Simulation summary

According to r2SCAN, Cd1 O6 Te1 Ti1 (space group P3̄1c, no. 163) has an average Bader volume of Cd of 14.7 Å3, an average Bader volume of Ti of 6.9 Å3, an average Bader volume of Te of 8.5 Å3 and an average Bader volume of O of 13.5 Å3.
At the r2SCAN level, Sc5 Sn6 Y5 (space group Amm2, no. 38) shows an average Bader volume of Y of 21.0 Å3, an average Bader volume of Sc of 14.1 Å3 and an average Bader volume of Sn of 39.7 Å3.
At the r2SCAN level, Co2 Hf4 Zn5 (space group P2/m, no. 10) shows an average Bader volume of Hf of 15.1 Å3, an average Bader volume of Co of 15.7 Å3 and an average Bader volume of Zn of 18.1 Å3.
According to r2SCAN, Ga2 Mg1 N4 Sn1 (space group I4̄2m, no. 121) has an average Bader volume of Mg of 5.1 Å3, an average Bader volume of Ga of 9.7 Å3, an average Bader volume of Sn of 13.9 Å3 and an average Bader volume of N of 15.5 Å3.
At the r2SCAN level, Au1 Ba4 Zn3 (space group Pmm2, no. 25) shows an average Bader volume of Ba of 34.5 Å3, an average Bader volume of Au of 39.6 Å3 and an average Bader volume of Zn of 33.2 Å3.
According to r2SCAN, La1 Pt4 Sn1 (space group F4̄3m, no. 216) has an average Bader volume of La of 18.7 Å3, an average Bader volume of Pt of 19.0 Å3 and an average Bader volume of Sn of 19.8 Å3.
At the r2SCAN level, Ta1 W1 (space group Fd3̄m, no. 227) shows an average Bader volume of Ta of 15.3 Å3 and an average Bader volume of W of 18.2 Å3.
According to r2SCAN, Cu1 Ir6 Ti5 (space group Immm, no. 71) has an average Bader volume of Ti of 8.7 Å3, an average Bader volume of Ir of 20.0 Å3 and an average Bader volume of Cu of 11.5 Å3.
At the r2SCAN level, In1 Sr2 (space group Cmcm, no. 63) shows an average Bader volume of Sr of 29.4 Å3 and an average Bader volume of In of 56.2 Å3.
According to r2SCAN, Ho5 Mg24 (space group I4̄3m, no. 217) has an average Bader volume of Ho of 25.3 Å3 and an average Bader volume of Mg of 20.6 Å3.
According to r2SCAN, Au1 Ba1 Ge1 (space group P6₃/mmc, no. 194) has an average Bader volume of Ba of 27.9 Å3, an average Bader volume of Au of 30.2 Å3 and an average Bader volume of Ge of 26.6 Å3.
According to r²SCAN+rVV10, La3 Mg1 O1 (space group Pm3̄m, no. 221) has an average Bader volume of La of 30.1 Å3, an average Bader volume of Mg of 29.8 Å3 and an average Bader volume of O of 12.6 Å3.
According to r2SCAN, C6 Mn23 (space group Fm3̄m, no. 225) has an average Bader volume of Mn of 10.7 Å3 and an average Bader volume of C of 9.4 Å3.
According to r2SCAN, Ba1 Ga2 Pt2 (space group P2₁/c, no. 14) has an average Bader volume of Ba of 27.4 Å3, an average Bader volume of Pt of 26.6 Å3 and an average Bader volume of Ga of 17.0 Å3.
At the r²SCAN+rVV10 level, KAuI6 (space group P-1) shows an average Bader volume of K of 23.7 Å3, an average Bader volume of Au of 25.0 Å3 and an average Bader volume of I of 45.4 Å3.
According to r²SCAN+rVV10, ordered Sc₂Te₂.₅S₀.₅ (space group C2/m, no. 12) has an average Bader volume of Sc of 11.6 Å3, an average Bader volume of Te of 40.2 Å3 and an average Bader volume of S of 28.7 Å3.
At the r2SCAN level, Ca5 La1 Pd6 (space group Cmmm, no. 65) shows an average Bader volume of Ca of 13.7 Å3, an average Bader volume of La of 21.2 Å3 and an average Bader volume of Pd of 29.3 Å3.
At the r2SCAN level, Ca2 Cu2 Ga1 (space group Immm, no. 71) shows an average Bader volume of Ca of 14.9 Å3, an average Bader volume of Cu of 22.4 Å3 and an average Bader volume of Ga of 27.8 Å3.
At the r2SCAN level, YAu3 (space group Pm-3n) shows an average Bader volume of Y of 13.8 Å3 and an average Bader volume of Au of 22.1 Å3.
At the r2SCAN level, Zr4CoRu3 (space group P4/mmm) shows an average Bader volume of Zr of 13.4 Å3, an average Bader volume of Co of 18.4 Å3 and an average Bader volume of Ru of 21.7 Å3.
According to r2SCAN, Sr2Hf7O16 (space group R-3) has an average Bader volume of Sr of 16.0 Å3, an average Bader volume of Hf of 9.9 Å3 and an average Bader volume of O of 13.2 Å3.
According to r2SCAN, Al1 Au2 Hf2 In1 Pd2 (space group P4̄m2, no. 115) has an average Bader volume of Hf of 13.4 Å3, an average Bader volume of Pd of 20.5 Å3, an average Bader volume of Au of 23.4 Å3, an average Bader volume of In of 17.5 Å3 and an average Bader volume of Al of 9.1 Å3.
According to r2SCAN, Ba1 O10 Pr2 Ti3 (space group Cmcm, no. 63) has an average Bader volume of Ba of 25.0 Å3, an average Bader volume of Pr of 16.2 Å3, an average Bader volume of Ti of 6.9 Å3 and an average Bader volume of O of 13.3 Å3.
According to r2SCAN, Sc6WBi2 (space group P-62m) has an average Bader volume of Sc of 13.8 Å3, an average Bader volume of W of 47.4 Å3 and an average Bader volume of Bi of 42.2 Å3.